crystal & symmetry & case & method & remark & result \\
\hline
Ca2Ni3O8(110) surface & C2/m, #12 & 10.0 Å film & DFT-PBEsol & - & ionization potential 5.16 eV \\
Mg3Y2Au4(10-10) surface & P-3m1, #164 & 8.2 Å film & MS0 & doubtful: it includes the strain energy of another functional's geometry & surface energy 1.10 J/m2 \\
dolerophanite (Cu2SO5) & - & substitutional fluorine on the oxygen site (FO) (site 3 of 4), 1 in 20 & DFT-r2SCAN & - & substitution energy -0.12 eV \\
CrPd6Ru2 & Immm, #71 & - & DFT-r2SCAN & doubtful & magnetic moment 0.18 μB/atom \\
Sc2Mn3Fe & P6_3/mmc, #194 & neutral antisite manganese on the iron sublattice (MnFe), 36-atom cell, from the pure elements & DFT-HSE06 & doubtful: it includes the strain energy of another functional's geometry & formation energy 1.12 eV \\
SrAl4O7 & C2/c, #15 & substitutional copper on the aluminum site (CuAl) (site 2 of 2), 1 in 16 & BEEF-vdW & doubtful: it includes the strain energy of another functional's geometry & substitution energy 8.08 eV \\
Ti6N2O & P-31m, #162 & - & DFT-r2SCAN & - & lattice constant a 5.168 Å; lattice constant c 4.767 Å \\
MgScPt(10-10) surface & P-62m, #189 & 18.4 Å film & DFT-PBEsol & - & surface energy 1.32 J/m2 \\
SrPdBi2O6 & R3, #146 & substitutional copper on the palladium site (CuPd), 1 in 4 & r2SCAN+D3(BJ)-ATM & - & net spin moment of the cell 3 μB; largest spin moment on one atom 0.987 μB \\
ZrS2Br2 & - & sheet & DFT-r2SCAN & - & electron affinity 4.56 eV \\
ZrSnSe4 & P2/c, #13 & two-dimensional crystal, 2 layers & DFT-r2SCAN & - & electron affinity 5.57 eV \\
HfZr2C3 & P-3m1, #164 & - & DFT (LDA) & - & density of states within about 0.2 eV of the Fermi level 0.151 states/eV per atom \\